Simulation summary

compound & symmetry & case & functional & remark & result \\
\hline
zirconium mononitride (ZrN) & Fm$\bar{3}$m, cubic & (001)[100] shear loading, all other σ$_{ij}$ = 0 & DFT (PBEsol) & the same calculation in r2SCAN missed its lab check & theoretical shear strength at the first true-stress peak 33.4 GPa \\
cadmium(II) sulfide (CdS) & P6$_{3}$mc, hexagonal & wurtzite, (0001)[2$\bar{1}$$\bar{1}$0] shear, all other stress components relaxed & RPBE & the same calculation in r2SCAN missed its lab check & theoretical shear strength at the first true-stress peak 3.10 GPa \\
BeSe & F-43m & in shear on (111) along [11-2], other stresses relaxed & DFT (PBEsol) & the same calculation in r2SCAN missed its lab check; another distortion may set in much earlier & theoretical shear strength at the first true-stress peak 8.78 GPa \\
MoSi2 & P6222 & C40 structure, in shear on (0001) along [01-10], other stresses relaxed & DFT (PBEsol) & the same calculation in r2SCAN missed its lab check; treated as a metal, though r2SCAN gives it a small gap & theoretical shear strength at the first true-stress peak 25.1 GPa \\
trinickel silicide (Ni$_{3}$Si) & Pm$\bar{3}$m, cubic & AuCu₃-type structure, shear strain on (111) in [11$\bar{2}$], with all other stresses allowed to relax & DFT (PBEsol) & the same calculation in r2SCAN missed its lab check; in r2SCAN an instability sets in before the peak & theoretical shear strength at the first true-stress peak 8.72 GPa \\
silicon carbide (SiC) & P6$_{3}$mc, hexagonal & wurtzite, (0001)[2$\bar{1}$$\bar{1}$0] shear, all other stress components relaxed & DFT (PBEsol) & the same calculation in r2SCAN missed its lab check & theoretical shear strength at the first true-stress peak 30.6 GPa \\
cadmium selenide (CdSe) & P6$_{3}$mc, hexagonal & wurtzite, (0001)[1$\bar{1}$00] shear, all other stress components relaxed & HSE06 on r2SCAN geometries & the same calculation in r2SCAN missed its lab check & τ$_{ideal}$ (est. at r2SCAN γ$_{peak}$) 2.75 GPa \\
niobium mononitride (NbN) & Fm$\bar{3}$m, cubic & sheared along [1$\bar{1}$0] on the (110) plane with hydrostatic pressure held at 8 GPa, remaining stresses relaxed, stress and strain referenced to the hydrostatically compressed crystal & DFT (PBEsol) & not checked against measurements; in r2SCAN the structure is unstable, or nearly so, even before it's strained; earlier instabilities weren't tested & theoretical shear strength at the first true-stress peak 32.2 GPa; engineering shear strain γ at the ideal shear strength 17.5 % \\